Simulation summary

a free-standing (110) film of 5 cation layers cut from polar orthorhombic (Pmn21) HfO2, indexed on a 3.4 × 5.1 × 3.8 Å cell, with 2 × (O replaced by NH) on each face per 47 Å² cell | one-shot HSE06 on r2SCAN+rVV10 orbitals and geometries (remark: not checked against measurements) | surface formation energy (mean of both faces, relative to the crystal and free NH3 and H2O at 0 K): 1.97 J/m² | E − E_ref (ref.: bulk monoclinic P21/c with isolated NH3 and H2O at 0 K): 709.9 meV per cation | E(parent bulk) − E(monoclinic P21/c bulk): 136.2 meV per cation | ΔE per O → NH substitution vs. the bare slab (NH3 in, H2O out, negative if favorable): 0.989 eV
a free-standing (100) film of 6 cation layers cut from monoclinic (P21/c) Hf0.5Zr0.5O2, Hf and Zr in alternate planes, with 3 H2O taken up on each face per 27 Å² cell | HSE06 on r2SCAN+rVV10 geometries (remark: the same calculation in r2SCAN+rVV10 missed its lab check) | surface formation energy (mean of both faces, relative to the crystal and free H2O at 0 K): -0.25 J/m² | E_ads per H2O on the clean slab (negative if exothermic): -1.123 eV
m-ZrO2 (100) slab in vacuum (P21/c, 6 cation layers), NH groups replacing surface oxygen one for one, 1 per 28 Å² on each face | r2SCAN+rVV10 (remark: not checked against measurements) | surface formation energy (mean of both faces, relative to the crystal and free NH3 and H2O at 0 K): 2.64 J/m² | E − E_ref (ref.: bulk monoclinic P21/c with isolated NH3 and H2O at 0 K): 759.4 meV per cation | ΔE per O → NH substitution vs. the bare slab (NH3 in, H2O out, negative if favorable): 1.184 eV